Calculated properties

| Crystal | System | Method | Remark | log10[uptake rate on Cu(111) / uptake rate on SiOCH] at 150 °C | log10[uptake rate on Cu(111) / uptake rate on SiOCH] at 250 °C | log10[uptake rate on Cu(111) / uptake rate on SiOCH] at 350 °C |
|---|---|---|---|---|---|---|
| bare Cu(111) versus methylated amorphous SiO2 (a model of SiOCH), with 2.8 Si-CH3 and 1.4 OH per nm² | initial uptake of RuO4 after the inhibitor (dimethylamino)dimethyl(octyl)silane (100 Pa; a layer with a one-molecule gap in each cell wherever it stays, which leaves SiOCH with none), precursor at 10 Pa | transition-state theory on optB88-vdW//r²SCAN+rVV10 (no better than guessing on published processes) | r2SCAN+rVV10 missed its lab check on sticking probabilities; first steps on ideal surfaces, not a film's selectivity; one patch of a glass that a learned potential made; the slab may have a lower form; this approach missed its lab check on selectivity; uptake on Cu(111) may be too high; uptake on SiOCH may be too low | 12.0 | 10.5 | 9.5 |